argutite (GeO2), fluorine substitutional on oxygen paired with a germanium vacancy defect, net charge -2, electron spin 1/2, roughly Cs local symmetry by HSE06 hybrid DFT → net spin magnetization summed over all F sites 0.00 electrons, net spin magnetization summed over all Ge sites -0.02 electrons, net spin magnetization summed over all O sites 1.02 electrons
reaction Ru(EtCp)2(g) + SiHCl3(g) → RuSi(s) + 2 cyclo[C(CHCH3)CHCHCHCH](g) + 3 HCl(g) by r2SCAN+rVV10//rev-vdW-DF2 (remark: this method missed its lab check, putting depositions too far uphill) → reaction energy without zero-point or thermal corrections 3.87 eV, ΔrG at 200 °C, pi = 1 bar for every gas 1.26 eV, ΔrG at 300 °C, pi = 1 bar for every gas 0.79 eV, ΔrG at 400 °C, pi = 1 bar for every gas 0.31 eV
InGaZnO4 (amorphous, low density, 5.24 g/cm³), Ga atom (with a share of the trapped electrons; neighbours O at 1.87, 1.88 and 1.92 Å; nearest metal Ga at 2.57 Å; 1.5 Å from the defect) at an O vacancy (charge 0; the missing O was bonded to 2 Ga and 2 Zn; nearest metals Ga at 1.5 Å, Ga at 1.6 Å, Zn at 2.5 Å, Zn at 3.3 Å and Zn at 3.6 Å) by r2SCAN meta-GGA (remark: a learned potential made the glass) → change in atomic-sphere s occupancy Δns (same atom, with the defect minus without) 0.08
free-standing (001) slab of polar orthorhombic (Pca21) Hf0.5Zr0.5O2 with 6 cation layers, P ∥ c, alternating Hf/Zr planes, 2 H2O(ads) per face and 1 H⁺ moved (P+ face → P− face) per 26 Å² by PBEsol on r2SCAN+rVV10 geometries (remark: not checked against measurements) → E_surf (mean of both faces, relative to the crystal and free H2O at 0 K) -0.29 J/m², energy above the monoclinic bulk (space group P21/c), with H2O referenced to the free molecule at 0 K -25.0 meV per cation, energy of the uncleaved crystal above the bulk monoclinic phase (space group P21/c) 55.8 meV per cation
amorphous SiO2 film surface with an areal OH density of 4.1/nm², reaction O-H* + RuO4 → O-RuO3(OH)*, surface cell area 1.45 nm² by rev-vdW-DF2//r2SCAN+rVV10 (remark: not checked against measurements; one patch of a glass that a learned potential made; the slab has a lower form) → reaction energy from the separated reactants to the adsorbed products 0.62 eV
diamond cubic Si in Fd-3m, platinum interstitial, charge +1, spin 1/2, about C2h symmetry, nucleus: Si with 4 Si at 2.32 to 2.37 Å, 3.91 Å from the atom with the most spin, mean of 4 alike by DD-PBE0 on HSE06 geometries (remark: probably depends on the cell's size) → spin density integrated over the atom's Voronoi cell 0.015 electrons
free pair of neutral chlorine and yttrium atoms, best candidate found for the electronic ground state by scalar-relativistic r2SCAN → splitting between the two lowest-energy electron configurations found (R = 1.8 Å) 0.51 eV, splitting between the two lowest-energy electron configurations found (R = 2 Å) 0.36 eV, splitting between the two lowest-energy electron configurations found (R = 2.2 Å) 0.20 eV
B3-type GaN with cation-site occupancies of 8.33% Ca and 8.33% Si, 0 GPa, Ga40Ca4Si4N48 quasirandom supercell, single configuration by r2SCAN+rVV10 (remark: not checked against measurements) → unit-cell parameter a 4.519 angstrom
beta-SiC, erbium substitutional on silicon, q = -1, n_def = 1 × 10²⁰ cm⁻³, no scattering by free carriers by r2SCAN + T-matrix and Boltzmann transport (remark: this method missed its lab check on dopants that give free carriers; the defect's scattering is probably a little low) → lattice thermal conductivity at room temperature with a boundary scattering length of 20 nm 30.3 W m-1 K-1, lattice thermal conductivity at room temperature with a boundary scattering length of 100 nm 65.5 W m-1 K-1, lattice thermal conductivity at room temperature with a boundary scattering length of 1000 nm 98.1 W m-1 K-1
NH3 adsorbed on the Mo(110) surface precovered with 2.7 × 10^14 N(CH3)2/cm², supercell area of 1.12 nm² by rev-vdW-DF2 → shortest N-Mo distance (adsorbate N, surface Mo) 2.31 angstrom, longest N–H bond in the adsorbed species 1.03 angstrom
gaseous hafnium tetrabromide (HfBr4), Br atom (bonded to Hf; one of 4 alike), isolated, in vacuum by HSE06 ΔSCF on r2SCAN+rVV10 geometries (remark: its lab check passed, but lacked some of these elements) → Br 3d5/2 photoelectron peak position on a vacuum-referenced binding-energy scale calibrated with one experimental line 76.20 eV, Br 3d5/2 BE shift (reference: Br attached to H in HBr vapor) -1.16 eV
EtOH adsorbed on hydroxylated bixbyite Y2O3(111), with 3.1 bridging OH per nm², molecular adsorbate, areal density 0.52 nm⁻² by rev-vdW-DF2//r2SCAN+rVV10 (remark: not checked against measurements; at best metastable, as a reacted form is lower in r2SCAN+rVV10; a bond of the surface opens) → adsorption energy (negative if bound) -1.11 eV
free-standing (111) slab of polar orthorhombic (Pca21) ZrO2 with 8 cation layers, P ∥ c, F⁻(ads) on the P+ face and substitutional F_O on the P− face, 1 of each per 46 Å² cell by r2SCAN+rVV10 (remark: not checked against measurements) → surface stress fxx (x along the 7.17 Å cell edge, tensile > 0) 4.98 N/m, tension-positive surface stress at right angles to the cell's 7.17 Å side 3.04 N/m, absolute shear surface stress along the 7.17 Å lattice vector 0.22 N/m
Ru (0001), bare, hexamethyldisilazane adsorbed, surface cell area 1.01 nm² by r2SCAN+rVV10 → adsorption energy for molecular (undissociated) adsorption, negative if favorable -1.06 eV
monoclinic HfO2 in P21/c, F on O's site next to a vacancy of O, on the O site with 3 Hf neighbours at a mean 2.08 Å and the O site with 3 Hf neighbours at a mean 2.08 Å, net spin 0 μB at charge +3 and 1 μB at charge +2 by HISS (remark: the pair isn't bound at some charges; the host also self-traps holes; such values missed their lab check) → vertical emission energy for radiative hole capture at charge state +2 2.69 eV, vertical absorption energy for exciting a valence band electron to the defect at charge +3 5.49 eV
gas-phase electron-impact dissociative ionization IrO2(OH)2 + e⁻ → O⁺ + IrO(OH)2 + 2e⁻ by B2GP-PLYP-D3(BJ)//ωB97X-D3(BJ) (remark: not checked against measurements) → thermodynamic threshold (T = 0 K) 16.91 eV